[r2SCAN+rVV10] OSG network (SiCOH) of composition Si27C18O45H54 with 1.5 silicon atoms per CH3 group, reaction Si-CH3 + NH3 → Si-NH2 + CH4 of one molecule with one Si-CH3 bond, at one 1.83 Å bond picked as typical, with the attacked Si bonded to 3 O and 1 C, and the leaving C to 3 H and 1 Si at angles of 108°, 111° and 113° to the bond (remark: this method missed its lab check on reaction energies; the glass is a bond-switching model): reaction energy ΔE (from the isolated molecule and bare glass, byproduct released as gas, negative if favorable) = -0.79 eV
[optB88-vdW] SOCl2 adsorbed on bare C54-TiSi2(001), coverage 0.64 per nm², reacted: split into S (on Si and Ti), O (on Si and Ti) and 2 × Cl (on Ti), 1 S-O and 2 S-Cl bonds opened (remark: the slab relaxes otherwise than in r2SCAN+rVV10; the thin slab distorts; the surface is metastable, as it has a lower form): shortest O_ads–Ti_surf bond distance = 1.89 Å
[r2SCAN] wurtzite-structure AlN with an overall cation-site Sc fraction of 16.7% and the dopants filling adjacent cation layers along c in turn, stress-free, Al40Sc8N48 cell: longitudinal bulk acoustic wave velocity along the c axis, open circuit = 10.17 km s⁻¹
[PBEsol] Mo (space group #229), monovacancy (remark: this method missed its lab check): relaxation volume ΔV_rel = -5.9 Å3, strain derivative of the formation energy under tensile biaxial strain in the (110) plane = 114 meV/%, strain coefficient of the formation energy for uniaxial stress along [100], tension positive = 51 meV/%